Computed values

Task: estimate the RPBE result for O2 adsorbed on bare Cu(111) (coverage 1.14 per nm², intact).
Answer: shortest O_ads–Cu_surf bond distance 1.95 Å